DFT results

formula	system	method	remark	A<sub>iso</sub>(P-31) at the site of maximum spin density, q = -1 [MHz]
Si dangling bond (backed by two O and one Si) with P in place of the Si near the interface of SiO2 on Si(111)	d<sub>int</sub> = 1.4 Å (in a-SiO<sub>2</sub>, from interface #1)	HSE06	one site in one model; this method missed its lab check	103.0